Calculated properties

Task: estimate the DFT-LDA result for a 6-layer stack of MoS2 in AbA CaC BcB CaC AbA BcB stacking (sites lettered from the bottom, anions in capitals) (remark: not checked against measurements).
Answer: mean on-site electrostatic potential of layer 2 with respect to that of layer 1 (layers labeled from the bottom) 96.7 mV, mean on-site electrostatic potential of layer 3 with respect to that of layer 2 (layers labeled from the bottom) 81.4 mV, mean on-site electrostatic potential of layer 4 with respect to that of layer 3 (layers labeled from the bottom) -81.4 mV, mean on-site electrostatic potential of layer 5 with respect to that of layer 4 (layers labeled from the bottom) -83.0 mV and mean on-site electrostatic potential of layer 6 with respect to that of layer 5 (layers labeled from the bottom) -96.8 mV

Q: What does DFT-LDA give for a 6-layer stack of WSe2 in AbA BcB CaC AbA CaC BcB stacking (sites lettered from the bottom, anions in capitals) (remark: not checked against measurements)?
A: The mean on-site electrostatic potential of layer 2 with respect to that of layer 1 (layers labeled from the bottom) is -52.5 mV, the mean on-site electrostatic potential of layer 3 with respect to that of layer 2 (layers labeled from the bottom) is -65.9 mV, the mean on-site electrostatic potential of layer 4 with respect to that of layer 3 (layers labeled from the bottom) is -62.5 mV, the mean on-site electrostatic potential of layer 5 with respect to that of layer 4 (layers labeled from the bottom) is 63.0 mV and the mean on-site electrostatic potential of layer 6 with respect to that of layer 5 (layers labeled from the bottom) is 52.4 mV.

Q: What does r2SCAN+rVV10 give for 4-layer GaSe with stacking sequence AbbA-BccB-CaaC-BccB (sites lettered from the bottom, anions in capitals) (remark: not checked against measurements)?
A: The mean on-site electrostatic potential of layer 2 with respect to that of layer 1 (layers labeled from the bottom) is -10.8 mV, the net electron transfer from layer 1 to the overlying layer 2 is 0.60 ×10¹² cm⁻², the mean on-site electrostatic potential of layer 3 with respect to that of layer 2 (layers labeled from the bottom) is -18.3 mV, the net electron transfer from layer 2 to the overlying layer 3 is 0.65 ×10¹² cm⁻², the mean on-site electrostatic potential of layer 4 with respect to that of layer 3 (layers labeled from the bottom) is 11.4 mV and the net electron transfer from layer 3 to the overlying layer 4 is -0.61 ×10¹² cm⁻².